Calculated properties

| compound | symmetry | case | functional | remark | isotropic ²⁷Al hyperfine coupling a [MHz] | axial ²⁷Al hyperfine coupling b (A∥ = a + 2b) [MHz] |
|---|---|---|---|---|---|---|
| alpha-Al2O3 | R-3c | Re on Al's site, charge +2, spin 1, about C1 symmetry, nucleus: Al with 6 O at 1.84 to 1.96 Å, 3.33 Å from the atom with the most spin, the higher in axial coupling's size of 2 such | DD-PBE0 on HSE06 geometries | the isotropic part lacks core polarization | 8.44 | 1.09 |
| 2H-aluminum nitride | - | W_{Al}, charge -1, spin 2, about Cs symmetry, nucleus: Al with 4 N at 1.85 to 1.91 Å, 2.92 Å from the atom with the most spin, mean of 2 alike | HSE06 | sensitive to the k-mesh; the isotropic part lacks core polarization | 4.25 | 1.12 |